Formula & Case & Method & Remark & Result \\
\hline
largely disordered BaW on amorphous ZrO2 with 4.5 O/nm² between them & - & r2SCAN & a learned potential made the glass & Φ$_{m}$ of the separated electrode 2.511 eV \\
C-doped WSi$_{2}$(110)/Si(111) interface (C on Si site) & 1.95×10¹⁴/cm² & r2SCAN & a lone dopant may differ; an idealized interface; this method failed its lab check & change in electron barrier height upon doping 0.31 eV \\
film of MgO(100) on MoO$_{3}$(100) & - & r²SCAN+rVV10 with HSE06 band edges & - & VBO (MgO relative to MoO$_{3}$) 1.91 eV; CBO (MgO relative to MoO$_{3}$) 5.40 eV \\
Mo3P on Si(111) & - & r2SCAN & - & interfacial energy γ 0.92 J/m2 \\
amorphous Ba0.7Si0.3O0.95N0.24 on GaN & - & r²SCAN with hybrid band edges & a learned potential made the glass; this method failed a lab check: barrier for electrons & conduction band offset (Ba$_{0.7}$Si$_{0.3}$O$_{0.95}$N$_{0.24}$ relative to GaN) 0.981 eV \\
Cmcm Y3Ge4(001) on I41/amd Mg2NF(101) & - & r²SCAN+rVV10 with HSE06 band edges & this method failed a lab check: a barrier's change between two metals on one substrate & electron injection barrier 0.37 eV; hole injection barrier 3.30 eV \\
interface between Nb$_{3}$Sn and AlGaSb$_{2}$(001) & - & r2SCAN & - & interfacial energy γ 0.54 J/m2 \\
ScNi2Ga on InAlAs2(001) & - & r²SCAN with HSE06 band edges & this method failed its lab check & electron injection barrier 0.45 eV; hole injection barrier 0.91 eV \\
Cu with Li in solid solution & - & r2SCAN & - & dγ_SF/dc -1.198 mJ/m² per at.%; stacking-fault energy γ$_{SF}$ of the unalloyed metal 51.074 mJ/m²; volume change per solute atom 0.374 Å3 \\
Os on AlP(001) & - & r2SCAN & - & interfacial energy γ 1.87 J/m2 \\
Fd-3m CoCr2O4(111) on P63/mmc MoTe2(0001) & - & r²SCAN+rVV10 & - & work of interfacial separation 0.37 J/m2; minimum atom–atom distance between film and substrate 2.72 angstrom; interface dipole barrier 0.52 eV \\
interface between Pd$_{3}$Sn and ZnO(000$\bar{1}$) & - & r²SCAN with HSE06 band edges & this method failed its lab check & electron injection barrier 0.58 eV; hole injection barrier 1.92 eV \\
vertical PtSSe/MgPSe$_{3}$ heterostructure of monolayers & - & r²SCAN+rVV10 & - & E$_{b}$ 13.10 meV/Å²; interlayer distance 3.565 angstrom; interfacial dipole step ΔV 0.10 eV \\
film of ZnSnP$_{2}$(110) on GaP(110) & - & r²SCAN+rVV10 & not checked against measurements & VBO (ZnSnP$_{2}$ relative to GaP) 0.17 eV; CBO (ZnSnP$_{2}$ relative to GaP) -0.31 eV \\
Ag$_{3}$PO$_{4}$(110)/cubic CdS(110) junction & - & r²SCAN+rVV10 & - & work of interfacial separation 0.94 J/m2; minimum atom–atom distance between film and substrate 2.19 angstrom; interface dipole barrier -0.09 eV \\
film of InGaP$_{2}$(100) [zincblende (110)] on AlInP$_{2}$(100) [zincblende (110)] & - & HSE06 & not checked against measurements & VBO (InGaP$_{2}$ relative to AlInP$_{2}$) 0.25 eV; CBO (InGaP$_{2}$ relative to AlInP$_{2}$) -0.14 eV \\
film of HfRu(100) on Ba$_{3}$Nb$_{2}$O$_{8}$(01$\bar{1}$2) & - & r²SCAN+rVV10 with HSE06 band edges & this method failed a lab check: a barrier's change between two metals on one substrate & electron injection barrier 1.54 eV; hole injection barrier 4.65 eV \\
Ni(001) deposited on SrO-terminated SrTiO$_{3}$(001) & - & r²SCAN+rVV10 with HSE06 band edges & - & electron injection barrier 0.79 eV \\
AlAs on (001) GaAs with Te substitution for As at the interface & 1.56×10¹⁴/cm² & HSE06 & - & interface segregation energy with respect to a bulk-like site in GaAs 0.02 eV; interface segregation energy with respect to a bulk-like site in AlAs 0.03 eV; partition energy in AlAs relative to GaAs -0.01 eV \\
film of Ca$_{3}$WO$_{6}$(001) on Li$_{2}$Se(110) & - & r²SCAN+rVV10 with HSE06 band edges & - & VBO (Ca$_{3}$WO$_{6}$ relative to Li$_{2}$Se) -2.45 eV; CBO (Ca$_{3}$WO$_{6}$ relative to Li$_{2}$Se) -1.51 eV \\
Zr(10$\bar{1}$1)/TbTe(100) junction & - & r²SCAN+rVV10 & - & work of interfacial separation 1.98 J/m2; minimum atom–atom distance between film and substrate 2.89 angstrom; interfacial contact potential 0.58 eV \\
Rh(111) deposited on LaPO$_{4}$(010) & - & r²SCAN+rVV10 with HSE06 band edges & - & electron injection barrier 3.98 eV \\
a-Y$_{2}$Zr$_{2}$O$_{7}$/GaN & - & r²SCAN with hybrid band edges & a learned potential made the glass; this method failed a lab check: barrier for electrons & conduction band offset (Y$_{2}$Zr$_{2}$O$_{7}$ relative to GaN) 1.394 eV \\
Ni(001) on HfSi2(111) (C49 structure) & - & r²SCAN+rVV10 & - & interfacial distance 1.32 angstrom \\
YIn$_{0.5}$Sc$_{0.5}$O$_{3}$/SrTiO$_{3}$ heterojunction on a (001) SrTiO$_{3}$ substrate & - & a dielectric-dependent hybrid+SOC & - & VBO (YIn0.5Sc0.5O3 relative to SrTiO3) -0.391 eV; calculated E$_{g}$(YIn0.5Sc0.5O3) 6.551 eV; calculated E$_{g}$(SrTiO$_{3}$) 3.447 eV \\
monoclinic MoO$_{2}$(010)/VN(100) junction & - & r²SCAN+rVV10 & - & work of interfacial separation 1.13 J/m2; minimum atom–atom distance between film and substrate 1.86 angstrom; interfacial contact potential 2.35 eV \\
film of AgInS$_{2}$(101) on MgSiAs$_{2}$(101), fit 2 & - & r²SCAN+rVV10 with HSE06 band edges & this method missed its lab check & VBO (AgInS$_{2}$ relative to MgSiAs$_{2}$) 0.02 eV; CBO (AgInS$_{2}$ relative to MgSiAs$_{2}$) -0.28 eV \\
Ce(111) deposited on ZrC(001) & - & r²SCAN+rVV10 & - & work of separation (WoS) 2.20 J/m2; work of adhesion (limited to the metal's work of cohesion) 2.20 J/m2; equilibrium wetting angle θ$_{eq}$ 58 deg; interfacial distance 2.37 angstrom \\
interstitial Cu at the In$_{0.5}$Ga$_{0.5}$As/InP(001) interface & 1.43×10¹⁴/cm² & HSE06 & - & interface segregation energy with respect to a bulk-like site in InP -0.02 eV; interface segregation energy with respect to a bulk-like site in In$_{0.5}$Ga$_{0.5}$As 0.11 eV; partition energy in In$_{0.5}$Ga$_{0.5}$As relative to InP -0.14 eV \\
Si$_{0.1875}$Ge$_{0.78125}$Sn$_{0.03125}$/Ge heterojunction on a (001) Ge substrate & - & HSE06+SOC & - & CBO (Ge relative to Si$_{0.1875}$Ge$_{0.78125}$Sn$_{0.03125}$) -0.041 eV; VBO (Si$_{0.1875}$Ge$_{0.78125}$Sn$_{0.03125}$ relative to Ge) -0.097 eV; calculated E$_{g}$(Si$_{0.1875}$Ge$_{0.78125}$Sn$_{0.03125}$) 0.854 eV; calculated E$_{g}$(Ge) 0.716 eV \\
VS$_{2}$–1L-ZrSe$_{3}$ interface & - & r²SCAN+rVV10 & - & W$_{ad}$ (unrelaxed) 0.315 J/m2; interlayer distance 3.296 angstrom; work function Φ of the contact 5.669 eV; E$_{vac}$(with sheet) − E$_{vac}$(without sheet) -0.171 eV \\
Cm B4C(010) on R-3m MgCN2(11-20) & - & r²SCAN+rVV10 & - & work of interfacial separation 1.63 J/m2; minimum atom–atom distance between film and substrate 1.53 angstrom; interface dipole barrier 1.47 eV \\